First-principles data

We ran HSE06-D3//r²SCAN+rVV10 on SiH₃ on the fully Si–H terminated Si(111) surface (coverage 0.87 per nm², intact) (remark: not checked against measurements; at best metastable, as a reacted form is lower in r2SCAN+rVV10) and found that its adsorption energy E_ads (negative = exothermic) is -0.37 eV.